Computed values

BaPbTi₂O₆ in I4mm, No. 107
functional: r2SCAN, for one domain at 0 K
absolute value of the piezoelectric charge constant d33 along the c axis: 108.8 pC/N